* TiN(100) (clean surface), reaction Mo(PhEt)2 → C16H19Mo* + H* (by C-H scission, on the surface's metal atoms; Mo(PhEt)2 = bis(ethylbenzene)molybdenum) at a full inhibitor layer of aniline (bound by aniline → C6H6N* + ½ H2; 4.5 per nm²), surface cell area 1.78 nm²: rev-vdW-DF2//r2SCAN+rVV10 (remark: not checked against measurements; a structure isn't fully relaxed; from a constrained structure, not a true saddle) transition-state energy relative to the separated reactants 3.96 eV, barrier height measured from the adsorbed state 4.59 eV, change in transition-state energy on inhibition, inhibited minus uninhibited, most favourable site on each surface 3.77 eV
* methylated amorphous SiO₂ with 2.8 Si-CH₃/nm² and 1.4 OH/nm² (model of SiOCH), reaction O-H* + Ta(NMe2)5 → O-Ta(NMe2)4* + HNMe2 (Ta(NMe2)5 = pentakis(dimethylamido)tantalum) at a full inhibitor layer of acetic acid (bound by AcOH + OH* → C2H3O2* + H2O; 0.7 per nm²), surface cell area 1.45 nm²: HSE06-D3(BJ)//r2SCAN+rVV10 (remark: not checked against measurements; one patch of a glass that a learned potential made; the slab may have a lower form) transition-state energy relative to the separated reactants 0.19 eV, barrier height measured from the adsorbed state 0.96 eV, change in transition-state energy on inhibition, inhibited minus uninhibited, most favourable site on each surface 1.16 eV, ΔE, separated reactants → adsorbed products -1.08 eV, E(separated products) − E(separated reactants) -0.94 eV
* amorphous Al₂O₃ with 7.2 OH/nm², reaction O-[C3H9Si]* + Mo(NtBu)2(NMe2)2 → O-Mo(NtBu)2(NMe2)* + [C3H9Si]NMe2 (Mo(NtBu)2(NMe2)2 = bis(tert-butylimido)bis(dimethylamido)molybdenum) at a full inhibitor layer of (dimethylamino)trimethylsilane (bound by SiMe3(NMe2) + H* → SiC3H9* + C2H7N; 2.7 per nm²), less one molecule per cell,, surface cell area 1.11 nm²: r2SCAN+rVV10 (remark: not checked against measurements; one patch of a glass that a learned potential made; the slab has a lower form) transition-state energy relative to the separated reactants 0.54 eV, ΔE, separated reactants → adsorbed products 0.09 eV, E(separated products) − E(separated reactants) 0.00 eV
* amorphous Si3N4 with 4.3 NH2 and 4.3 NH per nm², reaction Mo(CO)6 → MoC6O6(NH2)* (in which the surface's Si-N bond parts, with what it took from the surface in brackets) at a full inhibitor layer of 1,2,4-triazole (bound by triazole + NH2* → C2H2N3* + NH3; 3.4 per nm²), 1.16 nm² cell: rev-vdW-DF2//r2SCAN+rVV10 (remark: not checked against measurements; its edge-sharing tetrahedra may be unusually reactive; one patch of a glass that a learned potential made; the slab has a lower form) transition-state energy relative to the separated reactants 1.43 eV, barrier height measured from the adsorbed state 1.96 eV, change in transition-state energy on inhibition, inhibited minus uninhibited, most favourable site on each surface 0.39 eV, ΔE, separated reactants → adsorbed products -0.15 eV
* Ru(0001) (clean surface), reaction [S]* + HfCp(NMe2)3 → NMe2* + [S]Hf(C5H5)(NMe2)2* (HfCp(NMe2)3 = (cyclopentadienyl)tris(dimethylamido)hafnium) at a full inhibitor layer of benzenethiol (bound by PhSH → C6H5* + S* + ½ H2; 1.9 per nm²), surface cell area 1.57 nm²: r2SCAN+rVV10 (remark: not checked against measurements; from a constrained structure, not a true saddle) transition-state energy relative to the separated reactants 0.98 eV, barrier height measured from the adsorbed state 1.94 eV
* W(110) (clean surface), reaction Mo(NtBu)2(NMe2)2 → Mo(NtBu)2(NMe2)* + NMe2* (Mo(NtBu)2(NMe2)2 = bis(tert-butylimido)bis(dimethylamido)molybdenum) at a full inhibitor layer of acetic acid (bound by AcOH → C2H3O2* + ½ H2; 7.4 per nm²), surface cell area 1.48 nm²: optB88-vdW//r2SCAN+rVV10 (remark: not checked against measurements; from a constrained structure, not a true saddle; the inhibitors move aside, over an unknown barrier) transition-state energy relative to the separated reactants 6.67 eV, barrier height measured from the adsorbed state 7.57 eV, change in transition-state energy on inhibition, inhibited minus uninhibited, most favourable site on each surface 11.46 eV
* amorphous HfO₂ with 6.7 OH/nm², reaction O-H* + Hf(NMe2)4 → O-Hf(NMe2)3* + HNMe2 (Hf(NMe2)4 = tetrakis(dimethylamido)hafnium) at a full inhibitor layer of bis(dimethylamino)dimethylsilane (bound by SiMe2(NMe2)2 + H* → SiC4H12N* + C2H7N; 1.7 per nm²), surface cell area 1.19 nm²: ωB97M-V//r2SCAN+rVV10 (remark: not checked against measurements; includes a rearrangement of the surface; one patch of a glass that a learned potential made; the top may be a constrained point on the way into the layer) transition-state energy relative to the separated reactants -0.18 eV, change in transition-state energy on inhibition, inhibited minus uninhibited, most favourable site on each surface 1.94 eV
* a-Si₂N₂O, reaction Si-N + HF → Si-F + H-N of one molecule with one Si-N bond, single reaction site picked for a low TS: breaking bond 1.75 Å, first shell of attacked Si 4 N, first shell of leaving N 3 Si, angles to the bond at leaving atom 115° and 154°: rev-vdW-DF2 on r2SCAN+rVV10 geometries (remark: barely checked against measurements; a learned potential made the glass; probably about 0.2 eV too low, to judge by coupled cluster on molecules; the attacked bond doesn't fully break) transition-state energy relative to the gas-phase molecule and pristine glass 0.09 eV, barrier height from the molecule's lowest-energy configuration adjacent to the bond 0.38 eV
* organosilicate glass (SiCOH) with two methyl groups to three Si (modelled as Si27C18O45H54), reaction Si-O + CH3OH → Si-OCH3 + H-O of one molecule with one Si-O bond, at one 1.63 Å bond picked for a low transition state, with the attacked Si bonded to 4 O, and the leaving O to 2 Si at an angle of 134° to the bond: r2SCAN+rVV10 (remark: barely checked against measurements; the glass is a bond-switching model; probably about 0.2 eV too low, to judge by coupled cluster on molecules) transition-state energy relative to the gas-phase molecule and pristine glass 0.82 eV, barrier height from the molecule's lowest-energy configuration adjacent to the bond 1.35 eV
* Mo(110) (clean surface), reaction MoO2Cl2 → MoO2Cl2* (between the inhibitors) at a full inhibitor layer of ethanol (bound by EtOH → C2H5O* + ½ H2; 5.9 per nm²), surface cell area 1.54 nm²: rev-vdW-DF2//r2SCAN+rVV10 (remark: not checked against measurements; the inhibitors move aside, over an unknown barrier; the top may be a constrained point on the way into the layer) transition-state energy relative to the separated reactants -0.64 eV
* a-SiBCN (8 at.% H, Si₂₈B₂₄N₅₄C₈H₁₀ supercell), reaction Si-C + H2 → Si-H + H-C of one molecule with one Si-C bond, single typical site: bond length 1.9 Å, Si under attack with 2 N and 2 C neighbors, departing C with 2 B and 2 Si neighbors and angles to the bond of 95°, 115° and 130°: rev-vdW-DF2 on r2SCAN+rVV10 geometries (remark: barely checked against measurements; the glass is a bond-switching model; other bonds change too; this glass's gap and easiest reactions may be those of defects; probably about 0.2 eV too low, to judge by coupled cluster on molecules) transition-state energy relative to the gas-phase molecule and pristine glass 2.98 eV, barrier height from the molecule's lowest-energy configuration adjacent to the bond 0.92 eV
* Cu₂O(100) with 5.6 bridging OH/nm² (model of native copper oxide), reaction O-H* + Ru(tmm)(CO)3 → O-Ru(CO)3(tmm·H)* (Ru(tmm)(CO)3 = tricarbonyl(trimethylenemethane)ruthenium) at a full inhibitor layer of butanethiol (bound by BuSH + OH* → C4H9S* + H2O; 5.6 per nm²), less one molecule per cell,, surface cell area 1.43 nm²: r2SCAN+rVV10 (remark: not checked against measurements; from a constrained structure, not a true saddle) transition-state energy relative to the separated reactants 3.86 eV, barrier height measured from the adsorbed state 4.41 eV, change in transition-state energy on inhibition, inhibited minus uninhibited, most favourable site on each surface 3.67 eV